DFT results

ordered SrInP0.5As0.5 (P-6m2), lattice fixed to that of Sr2Au2PAs by r2SCAN (remark: without LO-TO splitting) -> highest Γ-point phonon frequency 274 cm-1
Sr2Ir2GaSn (P4mm) by PET-OMAD-S (machine-learned potential) (remark: without LO-TO splitting) -> highest Γ-point phonon frequency 212 cm-1